Ti-Ta-Mn compound TiTaMn2 (P4/mmm)
functional: r2SCAN
computed band gap: 0.00 eV

Ca-Mg-Zn-Ga compound Ca2MgZn4Ga3 (P-4m2)
functional: r2SCAN
absorption of a small sphere in water (400 to 700 nm): 16 μm²/μm³
absorption of a small sphere in water (700 to 1350 nm): 6.6 μm²/μm³

Ba2LaTeO6 (C2/m)
functional: r2SCAN
resistivity times mean free path along worst axis: 44.2 ×10⁻¹⁶ Ω m²
spin polarisation of current: -4 %

Sc3RuRh2 (P4/mmm)
functional: r2SCAN
absorption of a small sphere in water (400 to 700 nm): 19 μm²/μm³
absorption of a small sphere in water (700 to 1350 nm): 5.9 μm²/μm³